crystal & symmetry & system & functional & remark & surface energy σ [J m-2] \\
\hline
NiCaSi$_{2}$ (11$\bar{2}$0) & No. 194 & t$_{film}$ = 5.8 Å & LDA & doubtful: it includes the strain energy of another functional's geometry & 1.38 \\